Formula & Functional & Remark & Result \\
\hline
single Cl-for-O substitution in an amorphous oxide with cation composition In:Ga:Zn = 5:1:6 & HISS & a learned potential made the glass; not checked against measurements; a lower hop is often missed; one hop doesn't show how mobile it is; the sites that gave a value needn't be typical & standard deviation over sites of the lowest single-hop barrier (charge +1, Cl moves to another place) 0.81 eV \\
O-vacancy defect in a-In-Sn-Zn-O of metal composition In:Sn:Zn = 1:1:1 (atomic) & HISS & a learned potential made the glass; not checked against measurements; only 9 of 24 sites gave a value; in r2SCAN it would probably ionise first at most sites; a larger cell would probably lower r2SCAN's barrier at most sites & standard deviation over sites of the lowest single-hop barrier (charge 0, the vacancy moves) 0.78 eV \\
O-site Cl dopant in a-InGaZnO$_4$ & HSE06 & a learned potential made the glass; not checked against measurements; a lower hop is often missed; one hop doesn't show how mobile it is & standard deviation over sites of the lowest single-hop barrier (charge +1, Cl moves to another place) 0.88 eV \\